the gas-phase ligand exchange Co(CH2CHCH2)(CO)3 + Si2H6 → CoH(CO)3 + CH2CHCH2SiH2SiH3 | r2SCAN-D4//ωB97X-D3(BJ) (remark: not checked against measurements) | enthalpy of reaction at 298 K: 98.6 kJ/mol
gas-phase reaction CH2CHCCH → CHCCCH + H2 | rev-vdW-DF2//PBE0-D3(BJ) (remark: not checked against measurements) | reaction enthalpy at 298 K: 161.1 kJ/mol